Simulation summary

| crystal | symmetry | system | functional | remark | Zr 3d XPS binding energy shift from the pristine host (initial-state approximation, one atom 4.6 Å away from the defect center) [eV] |
|---|---|---|---|---|---|
| ordered Hf₀.₅Zr₀.₅O₂ | Pc, monoclinic | lanthanum on the zirconium site paired with nitrogen on the oxygen site, polar orthorhombic phase, alternating Hf/Zr (001) layers, charge state +2, O site coordinated by 2 Hf (2.04–2.13 Å) and 1 Zr (2.17 Å) | r²SCAN | such values missed their lab check, which had only other elements | 0.54 |